Simulation summary

LaRh6Si4 (P-6m2, #187) by HSE06 -> mean density of states in a window of roughly ±0.4 eV centred on E_F 0.263 states/eV per atom
HfSeTe (C2/m, #12) by HSE06+D3(BJ) (remark: doubtful: the average over energy may be far from the value at the Fermi level itself, and can even change the other way) -> mean density of states in a window of roughly ±0.4 eV centred on E_F 0.048 states/eV per atom
Sc3NiAl5 (P31m, #157), neutral aluminum vacancy (VAl) (9-fold site), 27-site supercell by r2SCAN -> mean density of states in a window of roughly ±0.4 eV centred on E_F 0.418 states/eV per atom
Ti8Si2CN3 (Cm, #8) by r2SCAN -> mean density of states in a window of roughly ±0.4 eV centred on E_F 0.473 states/eV per atom, excess enthalpy over a mechanical mixture of Cmcm Ti4SiN2 and Cmcm Ti4SiC2 -7.116 meV atom⁻¹
Ag3Cd2BiO6 (C2/m, #12), arsenic substitutional on oxygen (AsO) (site 2 of 2), substituted fraction x = 1/18 by PBEsol (remark: doubtful: the average over energy may be far from the value at the Fermi level itself, and can even change the other way) -> mean density of states in a window of roughly ±0.4 eV centred on E_F 0.181 states/eV per atom
V2PdNi (Cmmm, #65) by r2SCAN -> mean density of states in a window of roughly ±0.4 eV centred on E_F 0.901 states/eV per atom, Voigt–Reuss–Hill shear modulus 92.94 GPa, Young's modulus (Voigt–Reuss–Hill average) 244.3 GPa, Poisson's ratio (Hill) 0.315, polycrystalline longitudinal elastic wave velocity v_l 6.282 km/s, isotropic aggregate V_S 3.268 km/s
TaWGeSi3 (P4mm, #99), neutral tungsten on the tantalum site (WTa), 24-site supercell by HSE06 -> mean density of states in a window of roughly ±0.4 eV centred on E_F 0.191 states/eV per atom
RuCu3Al6 (P3m1, #156), silicon substitutional on aluminum (SiAl) (site 3 of 6), substituted fraction x = 1/24 by r2SCAN+rVV10 -> mean density of states in a window of roughly ±0.4 eV centred on E_F 0.195 states/eV per atom
SrPd2Zn (C2/m, #12), neutral strontium vacancy (VSr) (20-fold site), 36-site supercell by BEEF-vdW -> mean density of states in a window of roughly ±0.4 eV centred on E_F 0.324 states/eV per atom
TiMoPd6 (Pmm2, #25), neutral molybdenum vacancy (VMo), 32-site supercell by PBEsol -> mean density of states in a window of roughly ±0.4 eV centred on E_F 0.653 states/eV per atom
LaCu2O4 (I41/a) by BEEF-vdW -> mean density of states in a window of roughly ±0.4 eV centred on E_F 0.362 states/eV per atom, spin polarization P close to the Fermi level 16.58 %, max. atomic spin moment m_s 0.262 μB
ordered Sr1.5Ca0.5Zn (P4/mmm, #123), neutral strontium vacancy (VSr) (14-fold site), 24-site supercell by PBEsol -> mean density of states in a window of roughly ±0.4 eV centred on E_F 0.926 states/eV per atom